LAK on r2SCAN geometries gives an In atom (bonded to 5 O; 3.93 Å from the defect) at an O vacancy (charge +2; the missing O was bonded to 2 In and 1 Zn; nearest metals Zn at 2.0 Å, In at 2.5 Å, In at 2.6 Å, Zn at 2.8 Å and Zn at 3.0 Å) in amorphous InGaZnO4 (cooled at 270 K/ps) (remark: such values missed their lab check, which had only other elements; a learned potential made the glass; includes a lasting rearrangement of the glass) a ¹¹⁵In quadrupolar coupling constant C_Q of -204 MHz.
HSE06 on r2SCAN geometries predicts that an In atom (bonded to 6 O; 3.86 Å from the defect) at an O vacancy holding two H (charge +2; as one H on metal and a hydroxyl; the missing O was bonded to 1 In, 1 Ga and 1 Zn; nearest metals Ga at 1.8 Å, Zn at 2.1 Å, In at 2.1 Å, Ga at 3.0 Å and Zn at 3.6 Å) in amorphous mixed oxide of indium, gallium and zinc in the atomic proportions 2:1:1 (remark: such values missed their lab check, which had only other elements; a learned potential made the glass; includes a lasting rearrangement of the glass) has a ¹¹⁵In quadrupolar coupling constant C_Q of 235 MHz.